crystal	space group	theory	remark	energy relative to competing phases [meV/atom]
Bi15AlZr16O56 (bismuth aluminum zirconium oxide)	R-3m, No. 166	DFT (r2SCAN)	with spin-orbit coupling	101
intermetallic CaAu6Bi2	P3m1, No. 156	DFT (r2SCAN)	with spin-orbit coupling	44
Sr7LaBi16O48 (strontium lanthanum bismuth oxide)	P-31m, No. 162	hybrid DFT (HSE06)	with spin-orbit coupling	44
cubic PbTiO3	Pm-3m, No. 221	hybrid DFT (HSE06)	with spin-orbit coupling	58
Ag1 Cu1 Ge1 Hg1 S4	I-4, No. 82	DFT (r2SCAN)	-	-1
Ag2HgI2	C2/m	optB86b-vdW	with spin-orbit coupling	57
RhAsPo	P213	DFT (r2SCAN)	with spin-orbit coupling	72
Bi7 Rh1 S48 Sb24	Cm, No. 8	r²SCAN+rVV10	with spin-orbit coupling	41